{"formula": "ZnAsS3", "sg": "No. 12", "xc": "HSE06+D3", "shortest Zn–X distance (X in the first shell) [Å]": 2.561, "longest Zn bond length in the first coordination shell [Å]": 2.581}
{"formula": "Zn4MgSe3Te2", "sg": "No. 8", "xc": "r2SCAN", "shortest Zn–X distance (X in the first shell) [Å]": 2.448, "longest Zn bond length in the first coordination shell [Å]": 2.650}